Q: What does PBEsol give for Na4Au2SbAs (Amm2)?
A: The calculated band gap is 0.28 eV.

Task: estimate the PBE result for the palladium nickel germanide PdNiGe (Pmn2_1).
Answer: density of states within about 0.4 eV of the Fermi level 0.386 states/eV per atom